compound; case; method; remark; quadrupole coupling C_Q of ¹¹⁵In [MHz]
low-density amorphous structure of InGaZnO4 at 4.75 grams per cubic centimetre; "In atom (bonded to 6 O; 2.97 Å from the defect) at interstitial H (charge +1; as a hydroxyl; nearest metals Zn at 2.4 Å, Ga at 2.5 Å, Ga at 2.6 Å, In at 2.8 Å and In at 3.0 Å)"; HSE06 on r²SCAN geometries; "such values missed their lab check, which had only other elements; a learned potential made the glass; includes a lasting rearrangement of the glass; the sign means little, as η is near 1"; 254